First-principles data

[MS1] orthorhombic Al8Pt2Rh3Ir3 (Fmm2, No. 42), Fmm2 site ordering, fraction of unlike pairs = 71% (remark: doubtful: it includes the strain energy of another functional's geometry): energy relative to the Fmm2 order with 57% unlike pairs = -4.342 meV/atom